{"compound": "TiSnO4", "space_group": "I41md", "system": "interstitial H", "method": "r2SCAN with HSE06 band edges", "remark": "further charges may be stable", "number of unpaired electrons per defect of charge +1": 0.00, "number of unpaired electrons per defect of charge 0": 1}
{"compound": "CaTi2O4-type magnesium aluminum oxide", "system": "Si at the Al position (Si(Al))", "method": "DD-RSH-CAM", "transition level ε(1-/1+) measured from the VBM [eV]": 7.24, "transition level ε(1-/1+) measured down from the CBM [eV]": 1.85}
{"compound": "NdNi₂Al₃", "space_group": "P6/mmm", "system": "neutral vacancy on the Ni sublattice (V(Ni)), μ_Ni at the Ni-rich limit", "method": "r2SCAN", "formation energy before relaxation [eV]": 1.48, "ΔM_tot (excluding 4f moments) [μB]": 0.0}
{"compound": "Mg4Nb2O9", "space_group": "P-3c1", "system": "(10-11) surface, ending in O (out of 3 O) over Mg (out of Mg2Nb), O (out of 3 O), 2 O (out of 3 O), MgNb (out of Mg2Nb), 2 O (out of 3 O) and Mg2Nb, from the bulk band edges", "method": "HSE06", "ionization potential (IP) [eV]": 7.75}
{"compound": "AgScSe2", "space_group": "P-3m1", "system": "Mg on Sc's site", "method": "r2SCAN with HSE06 band edges", "acceptor ionization energy (1-/0) [eV]": 0.01, "transition level ε(1-/0) measured down from the CBM [eV]": 1.51}
{"compound": "HgIn₄P₄S", "space_group": "R3m", "system": "S on the P site (S(P)), under growth conditions most conducive to the defect, on the 3a site at (0, 0, 0.05)", "method": "r2SCAN+rVV10 with HSE06 band edges", "formation energy E_f of the defect with charge +1 for a Fermi level at the top of the valence band [eV]": -0.67, "formation energy E_f of the defect with charge 0 for a Fermi level at the top of the valence band [eV]": 0.50}
{"compound": "HfV₂MoO₆", "space_group": "R3", "system": "(112̄0)-oriented surface, terminated by O over 2 O, from the bulk band edges", "method": "HSE06", "CBM depth below vacuum [eV]": 3.19}
{"compound": "K₆Na₃GaSb₄", "space_group": "P6₃/mmc", "system": "native Sb interstitial (Sbᵢ)", "method": "r2SCAN+rVV10 with HSE06 band edges", "transition level ε(0/1+) measured from the VBM [eV]": 0.02, "donor ionization energy (0/1+) [eV]": 1.36}